Calculations on Hf₂CS in #160 with SevenNet-l3i5 (machine-learned potential) yield an enthalpy of formation of -1.3 eV per atom.
With SevenNet-l3i5 (machine-learned potential), we obtain for CaPtZnAl₂ in #107 an enthalpy of formation of -0.7 eV per atom.
With GGA-PBEsol, we obtain for Y3HfZr2P6 in C2/m an enthalpy of formation of -1.6 eV per atom.
With DFT-LDA, we obtain for ordered AgCl₀.₇₅Br₀.₂₅ in #121 (remark: doubtful: it includes the strain energy of another functional's geometry) an enthalpy of formation of -0.4 eV per atom.
Calculations on VTa₂Mo in #123 with HSE (remark: doubtful: it includes the strain energy of another functional's geometry) yield an enthalpy of formation of -0.1 eV per atom.
Calculations on ordered GaAs₀.₅Sb₀.₅ in #31 with r²SCAN yield an enthalpy of formation of -0.3 eV per atom.
Calculations on BaPdAgGa in R3m with r²SCAN+SOC yield an enthalpy of formation of -0.5 eV per atom.
With BEEF-vdW, we obtain for ordered Mg₀.₂₅Hg₀.₅Zn₀.₂₅Te₀.₅S₀.₅ in #42 an enthalpy of formation of -0.4 eV per atom.
With GGA-PBEsol, we obtain for magnesium orthostannate in #55 an enthalpy of formation of -2.3 eV per atom.
With PET-OMAD-S (machine-learned potential), we obtain for HfTi₂S₃ in #190 an enthalpy of formation of -1.6 eV per atom.
Calculations on Hf₃Ru₆In₂Ga in #71 with BEEF-vdW yield an enthalpy of formation of -0.5 eV per atom.
Calculations on SrRhAl₄Si₂ in #123 with r²SCAN yield an enthalpy of formation of -0.6 eV per atom.
With LAK, we obtain for ordered Cd₀.₇₅Zn₀.₂₅S in #115 (remark: doubtful: it includes the strain energy of another functional's geometry) an enthalpy of formation of -1.0 eV per atom.
With r²SCAN, we obtain for Hf3ZrO8 in Pm an enthalpy of formation of -3.7 eV per atom.
With OFR2, we obtain for ordered MgSiP₀.₅As₁.₅ in #5 an enthalpy of formation of -0.4 eV per atom.
With GGA-PBEsol, we obtain for LuGa₂N₃ in #44 an enthalpy of formation of -0.8 eV per atom.
Calculations on MgRhPtAl in #216 with OFR2 yield an enthalpy of formation of -0.9 eV per atom.
Experiment gives CdSiO3 (monoclinic, P21/c) a formation enthalpy of -1189 kJ/mol (298 K). With DFT-LDA, we obtain for cadmium metasilicate in #148 (remark: doubtful: it includes the strain energy of another functional's geometry) an enthalpy of formation of -2.3 eV per atom.
Calculations on gallium niobate in #82 with optB88-vdW (remark: doubtful: it includes the strain energy of another functional's geometry) yield an enthalpy of formation of -2.4 eV per atom.
Calculations on BSi₂As in #122 with GGA-PBEsol yield an enthalpy of formation of -0.1 eV per atom.
Calculations on CdZn₂SSe₂ in #8 with PET-MAD-S 1.6 (machine-learned potential) yield an enthalpy of formation of -0.9 eV per atom.
With OFR2, we obtain for TiNbRu₂ in #63 (remark: doubtful: it includes the strain energy of another functional's geometry) an enthalpy of formation of -0.5 eV per atom.
With GGA-PBEsol, we obtain for Zn₆S₂SeTe₃ in #156 an enthalpy of formation of -0.5 eV per atom.
With r²SCAN+SOC, we obtain for Ba2CuS3 in Immm an enthalpy of formation of -1.7 eV per atom.